DFT results

TlCs2Cl5 [I4mm]; HSE06; computed lowest direct band-gap energy E_dir: 3.684 eV
SrCF [C2/m]; HSEsol; computed lowest direct band-gap energy E_dir: 5.119 eV
Sb2OS2 [Cmc21]; PBEsol; computed lowest direct band-gap energy E_dir: 0.654 eV
LiPoO2Br [P2_1/m], (001) surface, 14.4 Å thin film; HSEsol; computed lowest direct band-gap energy E_dir: 2.907 eV